Calculated properties

When a neutral Sn-on-Te antisite (3-fold site) in SnSTe (R3m) (24-atom cell, from the pure elements) is calculated with r2SCAN+SOC (remark: doubtful: it includes the strain energy of another functional's geometry), the ΔEf is 0.4 eV.

When GdPd2Ga3 (P6/mmm) is calculated with r2SCAN, the polycrystalline shear wave velocity is 2.523 km/s and the Debye temperature ΘD from the average sound velocity is 323.3 K.

We ran optB88-vdW on delta-Pd2Al3 (P-3m1, no. 164) (remark: doubtful: it includes the strain energy of another functional's geometry) and found that its E_form is -0.8 eV atom⁻¹.

We ran mTASK on iron-site bismuth in Heusler Co2FeSi (12.5% Bi substitution) and found that its N(E) within ~0.4 eV of EF is 0.160 states/eV per atom, its spin polarization P close to the Fermi level is 62.68 %, its total magnetic moment per cell is 45 μ_B and its largest single-site spin moment (m_max) is 3.258 μ_B.

We ran vdW-DF on a neutral N vacancy in Al4NP2As (Pmm2) (32-atom cell, from the pure elements) (remark: doubtful: it includes the strain energy of another functional's geometry) and found that its ΔEf is 3.8 eV.

When tellurium-site bromine (3-fold site) in Chevrel-phase Mo3Te4 (sublattice concentration 1/16) is calculated with revTPSS (remark: doubtful: it includes the strain energy of another functional's geometry), the energy of substitution is -0.5 eV.

When Br substituting for F (3-fold site) in KCd2F5 (Immm) (1 in 20) is calculated with HSE06, the theoretical largest gap near EF is 4.513 eV and the theoretical electronic gap between occupied and empty levels is 4.513 eV.

When cadmium-site silver (site 2 of 2) in Cd2ZnSe3 (P3m1, no. 156) (sublattice concentration 1/8) is calculated with HSE06 (remark: doubtful), the total magnetic moment per cell is 0.000 μ_B and the largest single-site spin moment (m_max) is 0.000 μ_B.

When the Ca3FeN3(001) surface (Cmcm, no. 63) (7.4-Å-thick slab) is calculated with r2SCAN, the ionisation energy is 3.1 eV.

When the Y6MnSn2(10-10) surface (P-62m, no. 189) (7.0-Å-thick slab) is calculated with PBEsol+DMFT, the maximum long-time d-shell magnetic moment in the paramagnetic phase is 2.430 μ_B, the maximum instantaneous local moment of a d shell is 3.055 μ_B and the quasiparticle mass enhancement 1/Z is 1.998.

We ran r2SCAN on strontium-site hafnium in Ba3Sr2In4 (P-3m1, no. 164) (sublattice concentration 1/8) and found that its energy of substitution is 1.9 eV.

When iron-site ruthenium in FeCo5 (P-62m, no. 189) (sublattice concentration 1/6) is calculated with r2SCAN, the N(E) within ~0.4 eV of EF is 0.957 states/eV per atom, the spin polarization P close to the Fermi level is -68.99 % and the largest single-site spin moment (m_max) is 2.855 μ_B.

We ran r2SCAN on a (100) film of Ta5Ga3 (thickness ≈ 10 Å, In substituted for the outermost Ga) and found that its electron work function is 4.3 eV.

We ran HSE06 on the (100) surface of Ni3Sn (I4/mmm) (5.6 Å film) and found that its electron work function is 4.5 eV.

We ran r2SCAN on aluminum-site gallium (site 2 of 2) in La12AgAl3 (P4/mmm, no. 123) (sublattice concentration 1/6) and found that its energy of substitution is -0.3 eV.

We ran PBEsol on the Co3AgCu2(11-20) surface (P3m1, no. 156) (6.4-Å-thick slab) and found that its magnetic moment per atom is 0.9 μB per atom.